DFT results

Cu2SnS3 [Cm], -2% uniaxial strain along [100]
functional: SevenNet-l3i5 (machine-learned potential)
strain-induced change in total energy: 1.351 meV atom⁻¹
uniaxial stress σ (positive in tension): -1.030 GPa

Tl3SbS3 [R3m], uniaxially strained by +2.25% along [11-20]
functional: SevenNet-0 (machine-learned potential)
strain-induced change in total energy: 0.167 meV atom⁻¹
uniaxial stress σ (positive in tension): 0.094 GPa

PbSi5C6 [P3m1], -1.6% (10-10) biaxial strain
functional: GGA-PBEsol
strain-induced change in total energy: 9.307 meV atom⁻¹
average in-plane stress (σxx + σyy)/2 (tensile > 0): -8.020 GPa

Bi3Sb5 [R3m], shear strain of +6.75% between the [0001] and [11-20] directions
functional: GGA-PBE
strain-induced change in total energy: 9.250 meV atom⁻¹
shear component of the stress tensor: 1.362 GPa

CuAu-I-type MnPt, shear strain of +4.5% between the [100] and [001] directions
functional: PET-OMat-S (machine-learned potential)
strain-induced change in total energy: 8.527 meV atom⁻¹
shear component of the stress tensor: 4.036 GPa

Ag2KAsO4 [I-42m], uniaxially strained by +3% along [110]
functional: SevenNet-0 (machine-learned potential)
strain-induced change in total energy: 1.418 meV atom⁻¹
uniaxial stress σ (positive in tension): 0.918 GPa

Mg6ZnO7 [R-3m], +1.6% uniaxial strain along [0001], other dimensions held
functional: PET-OMAD-S+D3(BJ) (machine-learned potential)
strain-induced change in total energy: 2.629 meV atom⁻¹
uniaxial stress σ (positive in tension): 5.742 GPa

Ga5As4Sb [Cm], +4.5% uniaxial strain along [010]
functional: GFN1-xTB (tight binding)
strain-induced change in total energy: 10.18 meV atom⁻¹
uniaxial stress σ (positive in tension): 2.806 GPa

Ge2Si [C2/m], +0.5% (010) biaxial strain
functional: GGA-PBEsol
strain-induced change in total energy: 0.595 meV atom⁻¹
average in-plane stress (σxx + σyy)/2 (tensile > 0): 0.880 GPa

TeSe [P3_221], +1.6% (0001) biaxial strain
functional: r2SCAN+rVV10
strain-induced change in total energy: 0.911 meV atom⁻¹
average in-plane stress (σxx + σyy)/2 (tensile > 0): 0.328 GPa

AlH3 [R-3c], -1% uniaxial strain along [0001]
functional: r²SCAN
strain-induced change in total energy: 0.435 meV atom⁻¹
uniaxial stress σ (positive in tension): -1.153 GPa

In3Ga3As5Sb [Cm], +0.75% uniaxial strain along [010]
functional: PET-MAD-S 1.6 (machine-learned potential)
strain-induced change in total energy: 0.331 meV atom⁻¹
uniaxial stress σ (positive in tension): 0.558 GPa

VSrSb2 [I4/mmm], +1% equibiaxial strain in (110), other strain components zero
functional: MACE-MPA-0 (machine-learned potential)
strain-induced change in total energy: 1.787 meV atom⁻¹
average in-plane stress (σxx + σyy)/2 (tensile > 0): 1.003 GPa

Al2NP [P3m1], -0.75% (0001) biaxial strain
functional: r²SCAN
strain-induced change in total energy: 1.351 meV atom⁻¹
average in-plane stress (σxx + σyy)/2 (tensile > 0): -1.953 GPa

Sn2PbBaO6 [P4/mmm], uniaxially strained by -1% along [110]
functional: GGA-PBE
strain-induced change in total energy: 1.045 meV atom⁻¹
uniaxial stress σ (positive in tension): -2.144 GPa

Ag3Ni [P4/mmm], uniaxially strained by -0.5% along [110]
functional: EAM (force field)
strain-induced change in total energy: 0.075 meV atom⁻¹
uniaxial stress σ (positive in tension): -0.297 GPa